[PBEsol] Mg3NbO4 (Cmmm) (remark: doubtful: the cells may be in different spin or electronic states, so their differences needn't come from the stated change): bulk elastic modulus = 177 GPa
[r²SCAN] CsBaP (P4/nmm, tetragonal): bulk elastic modulus = 16 GPa
[HSE06] NaBaHgSb (F-43m, cubic): bulk elastic modulus = 26 GPa
[SevenNet-0 (machine-learned potential)] Cu8Ag3 (C2/m, monoclinic): bulk elastic modulus = 118 GPa
[HSE06] RuCo4Al5 (P4/mmm): bulk elastic modulus = 204 GPa
[PBEsol] LuCr4Cu3O12 (Im-3, cubic): bulk elastic modulus = 243 GPa
[r²SCAN] Cs2Te5 (C2/m, monoclinic): bulk elastic modulus = 14 GPa
[GFN1-xTB (tight binding)] PtTi7 (Fm-3m, cubic): bulk elastic modulus = 153 GPa
[SevenNet-0 (machine-learned potential)] B2Al2NP3 (P3m1, trigonal): bulk elastic modulus = 104 GPa
[PBEsol] Mn2AlGa (P4/mmm, tetragonal): bulk elastic modulus = 149 GPa
[PBEsol] Re3Si (Fm-3m, cubic): bulk elastic modulus = 333 GPa
[PBEsol] PdB (I41/amd, tetragonal), same cell size and shape as CoB: bulk elastic modulus = 816 GPa